Calculated properties

Calculations on the thermal ALD cycle Rh(acac)(CO)2 / purge / H2O / purge for Rh on Rh(211) (doses: 10 Pa for 2 s then 100 Pa for 10 s, with 5 s purges, acac: acetylacetonate) with a mean-field microkinetic model on optB88-vdW//rev-vdW-DF2 (worse than guessing on published processes) (remark: this model missed its lab check; every site acts as a step edge in the model; the precursor already loosens a ligand as it lands; the model has no sink for the precursor's carbon, so any that stays limits growth; no sign that the precursor is stable; saturation is unsure, as dense layers rebuild the surface) yield a T_max of the ALD window (temperature scan from 50 to 400 °C) of 400 °C.
Calculations on the recoil ejection of Cl from the surface of initially adsorbate-free Cu(110) slab with Cl added at an areal density of 8.4 nm⁻² (PKA: outermost Cl with 2 Cl–Cu bonds to the surface, E_PKA = 4.011 eV, direction: outward normal, cell: 0.72 nm², temperature: 0 K, one trajectory) with r2SCAN molecular dynamics yield a force on chlorine directed back towards the surface at 13.13 fs of 2.22 eV/Å, a force on chlorine directed back towards the surface at 24.88 fs of 1.93 eV/Å, a force on chlorine directed back towards the surface at 42.28 fs of 1.28 eV/Å and a force on chlorine directed back towards the surface at 64.49 fs of 0.74 eV/Å.
With r²SCAN, we obtain for a substitutional Er impurity at the Si site in beta-silicon nitride (space group P63/m, No. 176) (charge state -1) an off-center displacement of Er of 0.17 Å.
Calculations on the gas-phase dissociative electron attachment e⁻ + TaF5(NHMe2) → TaF4(NHMe2)⁻ (as loosely held pieces) + F with B2GP-PLYP-D3(BJ)//ωB97X-D3(BJ) (remark: not checked against measurements) yield a thermochemical onset at 0 K of 5.41 eV.